DFT results

hexagonal ScBeLa3S7 (P6_3), for T = 300 K
functional: r2SCAN meta-GGA
lattice thermal conductivity (a): 1.8 W/(m K)
lattice thermal conductivity (b): 1.8 W/(m K)
lattice thermal conductivity (c): 3.1 W/(m K)

Cu2CdSiSe2S2 (Fmm2)
functional: r2SCAN meta-GGA
refractive indices for light polarised (along a): 2.697
refractive indices for light polarised (along b): 2.783
refractive indices for light polarised (along c): 2.753